[r2SCAN meta-GGA] Pb7Se3Te4 (Cm), neutral selenium vacancy (V(Se)) (site 2 of 3), 42 atoms per supercell, pure elements as reference: defect formation energy = 2.62 eV
[HSE06 hybrid DFT] PdRuV6 (Pm-3), neutral antisite vanadium on the ruthenium sublattice, 32 atoms per supercell, pure elements as reference (remark: doubtful: it includes the strain energy of another functional's geometry): defect formation energy = 1.35 eV
[MS-B86bl] GaAl2As2Sb (Imm2), neutral Al vacancy, 30-atom cell, from the pure elements (remark: doubtful: it includes the strain energy of another functional's geometry): defect formation energy = 3.56 eV
[r²SCAN+D3(BJ)] SnZrS2Te2 (P-3m1), neutral antisite tellurium on the tin sublattice (Te(Sn)), 24 atoms per supercell, pure elements as reference: defect formation energy = 0.72 eV
[r2SCAN meta-GGA] Mn3NbTi2 (P4/mmm), neutral titanium vacancy (V(Ti)), 24 atoms per supercell, pure elements as reference (remark: doubtful): defect formation energy = 3.47 eV
[DFT-LDA] RuNaRb2F6 (Fm-3m), neutral copper in an interstitial position (Cu(i)), 30 atoms per supercell, pure elements as reference (remark: doubtful: it includes the strain energy of another functional's geometry): defect formation energy = 3.01 eV
[DFT-LDA] InSbSe3, neutral Sb-on-In antisite in a sheet, 35-atom cell, from the pure elements (remark: doubtful: it includes the strain energy of another functional's geometry): defect formation energy = 0.85 eV
[HSE06 hybrid DFT] Ga4In4P3As5 (P3m1), neutral native gallium interstitial (Ga(i)), 48 atoms per supercell, pure elements as reference: defect formation energy = 2.30 eV
[GGA-PBEsol] FeLa2BaS5 (I4/mcm), neutral iron vacancy (V(Fe)), 36 atoms per supercell, pure elements as reference (remark: doubtful: it relaxed to a cell whose proportions differ from the given one's by over 8%): defect formation energy = 1.08 eV
[SCAN+rVV10] AlAuHf (P-6m2), neutral antisite aluminum on the gold sublattice (Al(Au)), 36 atoms per supercell, pure elements as reference (remark: doubtful: it includes the strain energy of another functional's geometry): defect formation energy = 0.90 eV
[WC] Al5Ga2InN8 (C222), neutral hydrogen in an interstitial position (H(i)), 32 atoms per supercell, pure elements as reference (remark: doubtful: it includes the strain energy of another functional's geometry): defect formation energy = 2.43 eV
[SevenNet-l3i5 (machine-learned potential)] NaRb5O2Te (P4/mmm), neutral oxygen vacancy (V(O)), 36 atoms per supercell, pure elements as reference: defect formation energy = 2.56 eV
[PET-OMAD-S (machine-learned potential)] GaLaSe2 (Pmc21), neutral lanthanum vacancy (V(La)), 32 atoms per supercell, pure elements as reference: defect formation energy = 5.10 eV
[PET-OMAD-S (machine-learned potential)] Pt2MoSiGe2 (Pmc21), neutral germanium vacancy (V(Ge)) (next to 2 Ge, 1 Mo and 5 Pt), 24 atoms per supercell, pure elements as reference: defect formation energy = 2.18 eV
[DFT-LDA] FeTlF6 (R-3), neutral lithium in an interstitial position (Li(i)), 32 atoms per supercell, pure elements as reference (remark: doubtful: it includes the strain energy of another functional's geometry): defect formation energy = -3.99 eV
[GGA-PBEsol] AlPdPt2 (Fmmm), neutral antisite palladium on the platinum sublattice (Pd(Pt)) (12-fold site), 32 atoms per supercell, pure elements as reference: defect formation energy = 0.10 eV
[GGA-PBEsol] In5Al2Sb7 (P1), neutral Sb-on-In antisite (site 2 of 3), 42-atom cell, from the pure elements (remark: doubtful): defect formation energy = 1.25 eV
[rVV10] NbCo2Te3 (P21/m), neutral Te vacancy (next to 3 Co and 2 Nb), 24-atom cell, from the pure elements: defect formation energy = 2.33 eV
[HSE06 hybrid DFT] Pd3Te8 (R-3), neutral antisite palladium on the tellurium sublattice (Pd(Te)) (4-fold site), 33-atom simulation cell, Pd-rich chemical potentials (remark: doubtful: it includes the strain energy of another functional's geometry): defect formation energy = -0.25 eV
[r2SCAN meta-GGA] PdBaI4O12 (P1), neutral oxygen vacancy (V(O)) (site 9 of 12), 36 atoms per supercell, pure elements as reference: defect formation energy = 1.64 eV
[r2SCAN meta-GGA] SnSi3C2Ge2 (P3m1), neutral germanium vacancy (V(Ge)) (site 2 of 2), 32 atoms per supercell, pure elements as reference: defect formation energy = 1.91 eV
[r2SCAN meta-GGA] Ta2SiGe (Pmm2), neutral Ta-on-Si antisite, 32-atom cell, from the pure elements: defect formation energy = 0.76 eV
[GGA-PBEsol] Mn2Fe3Co4Ni3 (Cm), neutral Ni-on-Fe antisite (next to 5 Co, 6 Fe and 1 Ni), 36-atom cell, from the pure elements (remark: doubtful): defect formation energy = -0.16 eV
[HSE06 hybrid DFT] Cu6CaSb4 (P3), neutral antimony vacancy (V(Sb)) (9-fold site), 33 atoms per supercell, pure elements as reference (remark: doubtful: it includes the strain energy of another functional's geometry): defect formation energy = 1.09 eV